Simulation summary

When Zr2Ni3Ge (P63/mmc) is calculated with r²SCAN, the average Bader charge of Zr is 1.43 e, the average Bader charge of Ni is -0.71 e and the average Bader charge of Ge is -0.72 e.
We ran r2SCAN+rVV10 on C14H13N5O2S (P-1, triclinic) and found that its average Bader charge of C is 0.26 e, its average Bader charge of H is 0.08 e, its average Bader charge of O is -0.49 e, its average Bader charge of N is -0.77 e and its average Bader charge of S is 0.13 e.
We ran r²SCAN on Pd5P (C2/m) and found that its average Bader charge of Pd is -0.06 e and its average Bader charge of P is 0.29 e.
We ran r²SCAN on Hf2MoIr (P4/mmm) and found that its average Bader charge of Hf is 1.43 e, its average Bader charge of Mo is -0.79 e and its average Bader charge of Ir is -2.07 e.
We ran r2SCAN+U on BaFe2CmO5 (P4/mmm, tetragonal) and found that its average Bader charge of Ba is 1.57 e, its average Bader charge of Fe is 1.59 e, its mean net atomic charge of curium from Bader analysis is 2.08 e and its average Bader charge of O is -1.37 e.
When V2F7 (P2_1, monoclinic) is calculated with r2SCAN+U, the average Bader charge of V is 2.28 e and the average Bader charge of F is -0.65 e.
We ran r²SCAN on Sr3AgSi2 (Pnma) and found that its average Bader charge of Sr is 1.33 e, its average Bader charge of Ag is -0.76 e and its average Bader charge of Si is -1.62 e.
When RhScGe (Pnma, orthorhombic) is calculated with r²SCAN, the average Bader charge of Sc is 1.60 e, the average Bader charge of Rh is -1.11 e and the average Bader charge of Ge is -0.49 e.
When MgBaO2 (Cmcm, orthorhombic) is calculated with r²SCAN, the average Bader charge of Ba is 1.50 e, the average Bader charge of Mg is 1.71 e and the average Bader charge of O is -1.61 e.
When Ti2Fe3Sn (P63/mmc) is calculated with r²SCAN, the average Bader charge of Ti is 1.22 e, the average Bader charge of Fe is -0.52 e and the average Bader charge of Sn is -0.88 e.
We ran r²SCAN on Pd4Ti2ZrAs4 (Pm, monoclinic) and found that its average Bader charge of Zr is 1.68 e, its average Bader charge of Ti is 1.48 e, its average Bader charge of Pd is -0.42 e and its average Bader charge of As is -0.74 e.
When In3AgY6 (P2_1/m, monoclinic) is calculated with r²SCAN, the average Bader charge of Y is 1.28 e, the average Bader charge of Ag is -2.20 e and the average Bader charge of In is -1.82 e.